1. Mg1 P1 Rh1 (space group P213): r2SCAN meta-GGA root mean square Fermi velocity 4.80 10⁵ m/s, plasma frequency along the a axis 2.87 eV, b-axis plasma energy ħω_p 2.87 eV, ħω_p,c 2.87 eV
2. Gd1 O19 Ta7 (space group P-6c2): r2SCAN meta-GGA shear modulus 53 GPa, elastic modulus (E) 147 GPa
3. Cd2 Mg1 Te3 (space group Cc): r2SCAN's bands fitted to HSE06's (with spin-orbit coupling) input bandgap (HSE06+SOC) 1.86 eV
4. SnS (space group Pnma), temperature: 300, carriers: holes, doping: 19: phonons at Γ and the response to a field (r2SCAN+rVV10) relative permittivity ε_r (static, AMSET input) 27.6, effective polar optical phonon energy ħω_po 32 meV
5. Mo4 Nb1 (space group R-3m), (01-18) facet: r2SCAN meta-GGA γ_surf 3.10 J m⁻²
6. AgCuHgSiS4 (space group I-4), temperature: 300: Boltzmann equation in the hybrid HSE06 average κ_L at 300 K (HSE06, BTE) 1.11 W/(m·K), smallest eigenvalue of κ_lat (HSE06, phonon BTE, T = 300 K) 0.79 W/(m·K), ratio of κ_L along the most conductive direction to that along the least conductive at 300 K (Boltzmann transport, HSE06) 1.60, mode-averaged relative phonon linewidth ⟨Γ/ω⟩ (HSE06 + BTE, 300 K) 5.20 %, fractional contribution of the wave-like channel to κ_ph at T = 300 K (BTE, HSE06 force constants) 12.00 %
7. Cu1 In1 Mg2 S4 (space group I-42m): r2SCAN meta-GGA ion-clamped dielectric constant (r²SCAN) 5.42
8. Cl1 Er3 O4 (space group Cmcm): r2SCAN meta-GGA density 7.66 g/cm3, E_hull (compound itself excluded from the hull) 15 meV per atom
9. Mg2CdTe3 (space group Imm2): r2SCAN+rVV10 bulk modulus 40 GPa
10. calcite-type NiCO3: the spin-polarised Bethe-Salpeter equation (on G0W0's levels from HSE06) lowest crystal-field (d-d) exciton energy calculated with the BSE 0.76 eV
11. Sr6PbO8 (space group Fm-3m): HSE06 hybrid DFT formation energy -2.42 eV atom⁻¹
12. Heusler Co2HfGa: r2SCAN, from the optical spectrum free-carrier plasma energy 3.89 eV
13. Al1 C2 V5 (space group Immm), (103) facet: r2SCAN meta-GGA γ_surf 2.63 J m⁻²
14. B1 Cd2 Cu1 S4 (space group I-4), temperature: 300, mass of: Cd, mass: 200.6: Boltzmann equation in r2SCAN, with Cd's mass set to 200.6 κ_l,avg (300 K, BTE, r2SCAN, mass of one element modified) 3.40 W/(m·K), largest eigenvalue of κ_lat (r2SCAN, phonon BTE, T = 300 K, one element's mass altered) 3.77 W/(m·K), smallest principal component of the lattice thermal conductivity tensor at 300 K from the Boltzmann transport equation with r²SCAN and a modified mass for one element 2.65 W/(m·K), ratio of κ_ph along the most conductive direction to that along the least conductive at 300 K with one element assigned a different mass (Boltzmann transport, r²SCAN meta-GGA) 1.43, direction-averaged κ_L at 300 K without isotope scattering (r2SCAN phonon BTE, modified atomic mass for one element) 3.47 W/(m·K), average frequency-normalised phonon broadening at 300 K from Boltzmann transport in r2SCAN with a modified mass for one element 2.70 %
15. In1 Sc3 Se6 (space group R3): derived from AMSET without the carriers' screening of phonons (r2SCAN's bands fitted to HSE06's, with spin-orbit coupling), and from the phonons' Boltzmann equation (r2SCAN) peak n-type ZT at 600 K with the lattice thermal conductivity scaled from 300 K 0.535
16. Be1 S4 Zn3 (space group R3m), temperature: 600, carriers: electrons, doping: 19: strained cells' stresses (r2SCAN+rVV10) longitudinal modulus M passed to AMSET 137 GPa
17. Sr3Al3NbSi2O14 (space group P321): r2SCAN meta-GGA Debye average elastic wave velocity (v_m) 4.14 km s⁻¹, highest acoustic velocity v_max over all propagation directions 7.15 km s⁻¹, min. single-crystal sound speed (all directions) 3.45 km s⁻¹, polycrystalline acoustic impedance 27.1 MRayl, Cahill's glass limit of the phonon thermal conductivity at 300 K 1.19 W/(m·K)
18. Cd3 S1 Se2 (space group Cmc21): r2SCAN meta-GGA volume per atom 27.6 Å^3/atom
19. K1 Pt2 Se3 (space group R-3m): HSE06 hybrid DFT lattice thermal conductivity along the most conductive direction at 300 K from the Boltzmann transport equation with HSE06 3.69 W/(m·K)
20. gahnite (ZnAl2O4), element: O, hole: whole: r2SCAN, with a whole hole first-inflection energy of the oxygen K absorption edge with a full 1s core hole 534.1 eV, energy of the first absorption maximum at the oxygen K edge in the full-core-hole (FCH) approximation 539.12 eV, σ_abs at the first O K-edge XAS peak (FCH) 1.670 Mb, energy of the strongest O K-edge peak (full core hole) 539.1 eV
21. H5 Mg1 Rb3 (space group I4/mcm): HSE06 hybrid DFT calculated E_gap 4.02 eV
22. As3 Pd4 Sr2 (space group I-4m2), (116) facet: r2SCAN meta-GGA electron work function 3.75 eV
23. Mg1 Mn6 Sn6 (space group P6/mmm), (10-10) facet: r2SCAN meta-GGA γ_surf 0.84 J m⁻²
24. Al2 Ge1 La2 (space group Cmcm): r2SCAN meta-GGA bulk modulus 67 GPa
25. Nb3 S6 Ti1 (space group P6322), wavelength: 920, thickness: 10: r2SCAN meta-GGA ⟨ε_2^inter⟩ (λ = 800–2500 nm) 6.3
26. Cu2 Ge1 S4 Sr1 (space group I-42m): HSE06 hybrid DFT calculated E_gap 1.87 eV; vs experiment: Cu2 Ge1 S4 Sr1 (trigonal): band gap 2.8 eV
27. Sc2 Te4 Zr1 (space group C2/m): r2SCAN meta-GGA volume per atom 28.7 Å^3/atom
28. Ba1 Mn2 O4 (space group Pbcn): r2SCAN+U, quasi-harmonic to first order average linear thermal expansion coefficient at 300 K (r2SCAN+U) 11.2 ppm/°C, mean α_L (r²SCAN+U, 300–1000 K) 12.4 ppm/°C, average Grüneisen parameter at 300 K (r2SCAN+U) 1.26, product of volumetric thermal expansion coefficient and isothermal bulk modulus at 300 K (r2SCAN+U) 2.88 MPa/K
29. ordered Mg0.5Cd0.5SnAs2 (space group I-4): Boltzmann equation in r2SCAN κ_L,max/κ_L,min at 300 K (r2SCAN, BTE) 1.03, worst-direction phonon thermal conductivity k_ph at 300 K (Boltzmann transport, r2SCAN) 8.23 W/(m·K), r2SCAN average phonon linewidth-to-frequency ratio at 300 K 0.9 %, directionally averaged lattice thermal conductivity κ_L at 300 K from the r2SCAN phonon BTE 8.40 W/(m·K)
30. Ga4 In2 O9 (space group C2/m): r2SCAN meta-GGA density 6.15 g/cm3, E_hull (compound itself excluded from the hull) 9 meV per atom, E_coh 4.75 eV atom⁻¹
31. Mn3 Si2 V3 (space group R3m), double counting: fixed, bands: r2scan, kelvin: 600: r2SCAN+DMFT at 600 K with a fixed double counting, paramagnetic, with an assumed rate for phonons (remark: with mostly assumed scattering) dc resistivity ρ at T = 600 K (DMFT) 140 μΩ·cm
32. As1 Sb4 Te7 (space group P-3m1): optB86b-vdW formation energy -0.06 eV atom⁻¹